Computed values

Formula  System  Theory  Remark  Result
amorphous InGaZnO4 of low density (4.75 g/cm³)  O atom (bonded to 1 In and 2 Ga; 2.78 Å from the defect) at an O vacancy holding one H (charge +1; as H on metal; the missing O was bonded to 1 Ga and 3 Zn; nearest metals Ga at 1.7 Å, Zn at 2.0 Å, Zn at 2.3 Å, Zn at 2.6 Å and Ga at 3.8 Å)  LAK on r2SCAN geometries  such values missed their lab check; a learned potential made the glass  C_Q (e²qQ/h) of ¹⁷O 3.89 MHz
a-In-Ga-O (cation ratio In:Ga = 3:1)  O atom (bonded to 2 In and 1 Ga; 3.13 Å from the defect) at interstitial H (charge -1; as a hydroxyl; nearest metals In at 2.6 Å, Ga at 2.8 Å, Ga at 2.8 Å, In at 2.9 Å and Ga at 3.0 Å)  HSE06 on r2SCAN geometries  such values missed their lab check; a learned potential made the glass; it may ionize in a larger cell; metals trap two of the electrons, and in HSE06 such forms are almost never as stable as charge +1  C_Q (e²qQ/h) of ¹⁷O 4.75 MHz
amorphous In-Ga-Zn oxide (In:Ga:Zn = 3:1:2)  O atom (bonded to 1 In, 1 Ga and 2 Zn at 1.95 to 2.22 Å), defect-free, quenched sample 3  LAK on r2SCAN geometries  such values missed their lab check; a learned potential made the glass  C_Q (e²qQ/h) of ¹⁷O -2.42 MHz
amorphous In-Ga oxide (In:Ga = 2:1)  O atom (of a hydroxyl; neighbours In at 2.10 Å (which has 6 O), In at 2.17 Å (5 O); H at 0.966 Å; 0.97 Å from the defect) at interstitial H (charge -1; as a hydroxyl; nearest metals In at 2.4 Å, In at 2.5 Å, In at 2.6 Å, Ga at 2.8 Å and In at 3.1 Å)  HSE06 on r2SCAN geometries  such values missed their lab check; a learned potential made the glass; the structure isn't a minimum in HSE06; it may ionize in a larger cell; metals trap two of the electrons, and in HSE06 such forms are almost never as stable as charge +1  C_Q (e²qQ/h) of ¹⁷O -6.30 MHz; quadrupolar asymmetry 0.65
In-Ga-Zn oxide (amorphous, 2:2:1 metal atomic ratio)  O atom (bonded to 1 In and 2 Ga at 1.80 to 2.25 Å), defect-free, melt-quenched sample 3  r2SCAN with semicore states  such values missed their lab check; a learned potential made the glass  C_Q (e²qQ/h) of ¹⁷O 4.44 MHz
In-Ga-Zn oxide (amorphous, 2:1:3 metal atomic ratio)  O atom (bonded to 2 In and 1 Ga; 3.75 Å from the defect) at interstitial H (charge -1; as H on metal; nearest metals In at 1.7 Å, Ga at 2.6 Å, Zn at 2.7 Å, Ga at 2.8 Å and Zn at 3.1 Å)  HSE06 on r2SCAN geometries  such values missed their lab check; a learned potential made the glass; usually not the lowest form at this charge; includes a lasting rearrangement of the glass  C_Q (e²qQ/h) of ¹⁷O -5.21 MHz
amorphous In-Ga-Zn oxide (In:Ga:Zn = 1:1:4)  O atom (bonded to 1 In, 1 Ga and 1 Zn; 3.73 Å from the defect) at an O vacancy (charge 0; the missing O was bonded to 1 In, 1 Ga and 1 Zn; nearest metals In at 1.9 Å, Zn at 2.0 Å, Ga at 2.0 Å, Zn at 3.2 Å and Zn at 3.3 Å)  r2SCAN  such values missed their lab check; a learned potential made the glass; it may ionize in a larger cell  C_Q (e²qQ/h) of ¹⁷O 5.17 MHz; quadrupolar asymmetry 0.57
amorphous In-Ga-Zn oxide (In:Ga:Zn = 5:1:3)  O atom (bonded to 3 In and 1 Zn; 3.20 Å from the defect) at an O vacancy holding two H (charge +2; as one H on metal and a hydroxyl; the missing O was bonded to 2 In and 1 Zn; nearest metals In at 2.0 Å, In at 2.1 Å, Zn at 2.3 Å, In at 3.2 Å and Zn at 3.3 Å)  LAK on r2SCAN geometries  such values missed their lab check; a learned potential made the glass  C_Q (e²qQ/h) of ¹⁷O 3.09 MHz
In-Ga-Zn oxide (amorphous, 1:2:1 metal atomic ratio)  O atom (bonded to 2 Ga and 1 Zn; 3.61 Å from the defect) at interstitial H (charge +1; as a hydroxyl; nearest metals Ga at 2.4 Å, Ga at 2.4 Å, Ga at 2.7 Å, Ga at 2.8 Å and Ga at 3.2 Å)  r2SCAN  such values missed their lab check; a learned potential made the glass; includes a lasting rearrangement of the glass  C_Q (e²qQ/h) of ¹⁷O 4.97 MHz; quadrupolar asymmetry 0.37
a-In-Zn-O (cation ratio In:Zn = 1:1)  O atom (bonded to 1 In and 3 Zn; 3.27 Å from the defect) at an O vacancy (charge +2; the missing O was bonded to 2 In and 2 Zn; nearest metals Zn at 2.1 Å, In at 2.3 Å, In at 2.5 Å, Zn at 3.0 Å and Zn at 3.1 Å)  LAK on r2SCAN geometries  such values missed their lab check; a learned potential made the glass  C_Q (e²qQ/h) of ¹⁷O 2.71 MHz
a-In-Zn-O (cation ratio In:Zn = 1:3)  O atom (bonded to 1 In and 3 Zn; 3.06 Å from the defect) (the lower in coupling of 2 such) at an O vacancy (charge +2; the missing O was bonded to 1 In and 3 Zn; nearest metals In at 2.1 Å, Zn at 2.3 Å, Zn at 2.7 Å, Zn at 3.1 Å and Zn at 3.2 Å)  HSE06 on r2SCAN geometries  such values missed their lab check; a learned potential made the glass  C_Q (e²qQ/h) of ¹⁷O -2.26 MHz
In-Ga-Zn oxide (amorphous, 2:1:1 metal atomic ratio)  O atom (bonded to 1 In and 2 Ga; 3.25 Å from the defect) at an O vacancy holding one H (charge -1; as H on metal; the missing O was bonded to 2 In and 1 Ga; nearest metals Ga at 1.5 Å, In at 1.7 Å, In at 2.3 Å, Ga at 3.8 Å and In at 3.9 Å)  LAK on r2SCAN geometries  such values missed their lab check; a learned potential made the glass; metals trap two of the electrons, and in HSE06 such forms are almost never as stable as charge +1  C_Q (e²qQ/h) of ¹⁷O 4.54 MHz
amorphous Ga2O3  O atom (bonded to 3 Ga; 3.18 Å from the defect) at an O vacancy holding two H (charge 0; as two H on metals; the missing O was bonded to 4 Ga; nearest metals Ga at 1.8 Å, Ga at 2.1 Å, Ga at 2.2 Å, Ga at 2.3 Å and Ga at 3.2 Å)  r2SCAN  such values missed their lab check; a learned potential made the glass  C_Q (e²qQ/h) of ¹⁷O 5.74 MHz; quadrupolar asymmetry 0.53
a-In-Ga-O (cation ratio In:Ga = 1:1)  O atom (bonded to 4 In; 2.80 Å from the defect) at an O vacancy holding two H (charge 0; as two H on metals; the missing O was bonded to 2 In and 1 Ga; nearest metals Ga at 1.9 Å, In at 2.1 Å, In at 2.2 Å, Ga at 3.6 Å and In at 3.7 Å)  r2SCAN  such values missed their lab check; a learned potential made the glass  C_Q (e²qQ/h) of ¹⁷O -3.43 MHz; quadrupolar asymmetry 0.51
a-Ga-Zn-O (cation ratio Ga:Zn = 1:1)  O atom (bonded to 1 Ga and 3 Zn at 1.82 to 2.05 Å), defect-free, melt-quenched sample 1  LAK on r2SCAN geometries  such values missed their lab check; a learned potential made the glass  C_Q (e²qQ/h) of ¹⁷O -2.52 MHz
amorphous In-Ga-Zn oxide (In:Ga:Zn = 3:1:1)  O atom (bonded to 3 In and 1 Zn at 2.02 to 2.28 Å), defect-free, quenched sample 3  r2SCAN  such values missed their lab check; a learned potential made the glass  C_Q (e²qQ/h) of ¹⁷O -2.11 MHz; quadrupolar asymmetry 0.14
a-Ga-Zn-O (cation ratio Ga:Zn = 5:1)  O atom (bonded to 2 Ga and 1 Zn; 2.97 Å from the defect) at interstitial H (charge +1; as a hydroxyl; nearest metals Ga at 2.5 Å, Ga at 2.5 Å, Zn at 2.6 Å, Zn at 2.9 Å and Ga at 3.1 Å)  HSE06 on r2SCAN geometries  such values missed their lab check; a learned potential made the glass  C_Q (e²qQ/h) of ¹⁷O 4.83 MHz
a-Ga-Zn-O (cation ratio Ga:Zn = 1:2)  O atom (bonded to 1 Ga and 3 Zn at 1.82 to 2.40 Å), defect-free, melt-quenched sample 1  LAK on r2SCAN geometries  such values missed their lab check; a learned potential made the glass  C_Q (e²qQ/h) of ¹⁷O 3.23 MHz
a-In-Ga-O (cation ratio In:Ga = 1:5)  O atom (bonded to 1 In and 2 Ga at 1.85 to 2.10 Å), defect-free, melt-quenched sample 2  r2SCAN with semicore states  such values missed their lab check; a learned potential made the glass  C_Q (e²qQ/h) of ¹⁷O 4.75 MHz
In-Ga-Zn oxide (amorphous, 1:1:2 metal atomic ratio)  O atom (of a hydroxyl; neighbours Zn at 1.97 Å (which has 4 O), In at 2.13 Å (6 O); H at 0.986 Å; 0.99 Å from the defect) at interstitial H (charge +1; as a hydroxyl; nearest metals Zn at 2.6 Å, In at 2.6 Å, In at 2.8 Å, Zn at 2.8 Å and Ga at 3.0 Å)  LAK on r2SCAN geometries  such values missed their lab check; a learned potential made the glass  C_Q (e²qQ/h) of ¹⁷O 6.35 MHz; quadrupolar asymmetry 0.71
amorphous In2O3  O atom (bonded to 3 In; 2.76 Å from the defect) at interstitial H (charge +1; as a hydroxyl; nearest metals In at 2.6 Å, In at 2.7 Å, In at 2.8 Å, In at 2.9 Å and In at 3.1 Å)  LAK on r2SCAN geometries  such values missed their lab check; a learned potential made the glass  C_Q (e²qQ/h) of ¹⁷O 2.70 MHz
In-Ga-Zn oxide (amorphous, 1:3:2 metal atomic ratio)  O atom (bonded to 2 In and 1 Ga; 3.49 Å from the defect) at interstitial H (charge -1; as a hydroxyl; nearest metals Ga at 2.4 Å, Ga at 2.5 Å, Ga at 2.5 Å, Ga at 2.7 Å and In at 3.3 Å)  r2SCAN  such values missed their lab check; a learned potential made the glass; it may ionize in a larger cell; metals trap two of the electrons, and in HSE06 such forms are almost never as stable as charge +1  C_Q (e²qQ/h) of ¹⁷O 2.83 MHz; quadrupolar asymmetry 0.78